[r2SCAN] LiMn₂Te₃ (space group R3m): volume = 26.5 Å³ per atom
[r2SCAN+U] cobalt rhodite (CoRh₂O₄) (space group Imma): net magnetic moment = 0.00 μB per atom
[r2SCAN+rVV10] Ag₂Sn₂Te₃ (space group R3̄m): lowest optical vibration = 34 cm⁻¹, highest vibration at Γ, with the longitudinal shift = 143 cm⁻¹
[r2SCAN] Cr₄C₃N (space group P6̄m2), (213̄0) slab, no spin: surface energy = 3.63 J/m²